Calculated properties

Formula, Symmetry, Functional, Magnetization M [Bohr magnetons per atom]
ZnCdMn4S8, F-43m, GGA-PBE, 0.58